First-principles data

Task: estimate the RPBE on rescaled PBEsol geometries result for a free-standing 0.68 nm thick (111) film of Pt (Fm-3m) (3 atomic layers, with 7.5 N atoms/nm² adsorbed in an ordered layer on the top face).
Answer: density of states at the Fermi energy per conductor atom 1.41 states/(eV atom)

Task: estimate the r2SCAN+rVV10//rev-vdW-DF2 result for SiHI2 coadsorbed with a pre-existing C6H6 adlayer (1.7 per nm²) on Si-terminated C54-TiSi2(111) (supercell area of 1.82 nm²) (remark: the same calculation in rev-vdW-DF2 missed its lab check on clean surfaces).
Answer: ΔE_form with HI, SiH4 and H2 gases as the energy reference -2.72 eV

Task: estimate the optB88-vdW//rev-vdW-DF2 result for CH3CH2I* → C2H5* + I* on Rh(111) already carrying 9.9 × 10¹⁴ CO/cm² (supercell area of 1.01 nm²) (remark: not checked against measurements).
Answer: ΔE of reaction with adsorbates at infinite separation -0.10 eV

Q: What does HISS give for C on Si's site with added H near the interface of SiO2 on Si0.75Ge0.25(001) strained to Si (3.5 Å from interface 1 on the Si0.75Ge0.25 side) (remark: one site in one model; not checked against measurements)?
A: The energy of reaction for passivation, with the atomic chemical potential fixed by H2 molecules and EF at the centre of the Si0.75Ge0.25 band gap (negative if energy is released) is 0.16 eV.

Task: estimate the HSE06 on r2SCAN geometries result for an O atom (bonded to 2 In and 2 Ga; 3.05 Å from the defect) at interstitial H (charge -1; as a hydroxyl; nearest metals Ga at 2.4 Å, Ga at 2.5 Å, In at 2.6 Å, Ga at 2.8 Å and In at 3.2 Å) in In-Ga-Zn oxide (amorphous, 2:3:1 metal atomic ratio) (remark: such values missed their lab check; a learned potential made the glass; the structure isn't a minimum in HSE06; metals trap two of the electrons, and in HSE06 such forms are almost never as stable as charge +1).
Answer: oxygen-17 quadrupolar coupling C_Q 2.27 MHz

Task: estimate the HSE06 on r2SCAN geometries result for an O atom (bonded to 3 In and 1 Zn; 2.51 Å from the defect) at an O vacancy with one H 2.2 Å away (charge -1; as H on metal; the missing O was bonded to 4 In; the metals nearest to the vacant site are In at 1.8 Å, In at 2.0 Å, In at 2.4 Å, In at 2.6 Å and In at 3.7 Å) in In-Ga-Zn oxide (amorphous, 3:1:1 metal atomic ratio) (remark: such values missed their lab check; a learned potential made the glass; it may ionize in a larger cell; metals trap two of the electrons, and in HSE06 such forms are almost never as stable as charge +1).
Answer: oxygen-17 quadrupolar coupling C_Q 2.51 MHz

Q: What does harmonic transition-state theory on optB88-vdW//rev-vdW-DF2 give for the reaction Al(N(CH3)2)2(dmap)* → Al(N(CH3)2)2* + dmap* on Al/Cu-terminated η2-CuAl(001) (axes b < c < a) (dmap: 1-dimethylamino-2-propoxide) (remark: the same calculation in rev-vdW-DF2 missed its lab check on barriers; the barrier may be too low, as DFT didn't follow the whole path)?
A: The log10 of the forward rate constant in s⁻¹ at 200 °C is 5.1, the log10 of the forward rate constant in s⁻¹ at 300 °C is 6.7, the log10 of the forward rate constant in s⁻¹ at 400 °C is 7.9, the common logarithm of the rate constant of the back reaction in s⁻¹ per site, at 300 °C and unit coverages is 5.8 and the log10 of the reactive sticking probability at 300 °C is 0.0.

Task: estimate the HISS result for a Si dangling bond (backed by three C) near the interface of Al2O3 on 4H-SiC(0001) (0.8 Å into the 4H-SiC from interface 1, the Si face, (0001), of 4H-SiC against Al2O3, total charge 0, reaction: Si• + NH3 → Si-NH2 + H) (remark: one path at one site in one model; an end point may not be fully relaxed; more than one step, with one saddle converged; not checked against measurements).
Answer: transition-state energy relative to the isolated neutral dangling bond and gas-phase NH3 1.20 eV

Task: estimate the rev-vdW-DF2 result for the band of the symmetric N-H stretch of weakly hydrogen-bonded NH2 bonded to Hf and Si (one mode per cell) at the reacting site after the step N-H* + Hf(NMe2)4 → N-Hf(NMe2)3* + HNMe2 on β-Si3N4(0001) with 6.0 NH2/nm² and 6.0 NH/nm² (1.5 nm² surface cell) (remark: the product may have lower forms).
Answer: avg. bond length (stretching bonds) 1.027 Å

Q: What does r2SCAN ΔSCF give for a platinum dopant on a silicon site in 4H-SiC (4H polytype, charge +2, on the Si site with 4 C at 1.89 to 1.90 Å, atom: C with 3 Si at 1.91 to 1.92 Å and 1 Pt at 2.00 Å, 2.0 Å from the defect) (remark: such values missed their lab check)?
A: The C 1s binding energy shift with respect to the corresponding site in the pristine bulk is 1.73 eV, the C 1s core-level shift with respect to the site-averaged pristine bulk value is 1.75 eV, the C 1s initial-state CLS vs. the equivalent site in defect-free bulk is 2.30 eV and the screening contribution to the C 1s binding-energy shift with respect to the corresponding site in the pristine crystal is -0.57 eV.

Q: What does DD-PBE0 on HSE06 geometries give for a gold dopant on a germanium site in rutile GeO2 (#136) (charge 0, spin 1/2, about C2h symmetry, nucleus: O with 2 Ge at 1.87 to 1.92 Å and 1 Au at 1.96 Å, 1.96 Å from the atom with the most spin, mean of 2 alike)?
A: The isotropic hyperfine parameter a for ¹⁷O is -9.45 MHz, the uniaxial hyperfine constant b of the oxygen-17 nucleus (A∥ = a + 2b) is -2.75 MHz, the quadrupolar coupling constant χ of oxygen-17 is 10.4 MHz and the Voronoi atomic spin population ρ is 0.011 electrons.

Q: What does HSE06 on r2SCAN+rVV10 geometries give for polar orthorhombic (Pca21) HfO2 with Sc on 6.25% of the cation sites and compensating vacancies on 1.56% of the O sites ((111) film at -2% biaxial strain, one quasi-random Hf30Sc2O63 cell, uniform polarization reversal with the polar and spacer layers swapping roles) (remark: not checked against measurements)?
A: The ferroelectric switching barrier is 56.4 meV per formula unit.